Q: What does TASK give for y-Y2Si2O7 (-2% biaxial strain in the (001) plane)?
A: The theoretical band gap is 7.67 eV.

Task: estimate the r²SCAN result for tetragonal TaAg8 (I4/mmm).
Answer: ρ_calc 11.00 g/cm³, mean nearest-neighbor separation 2.848 angstrom, lattice parameter along the a axis 10.46 angstrom, c-axis length 2.881 angstrom and average Ag-site bond length (10 nearest neighbors) 2.860 angstrom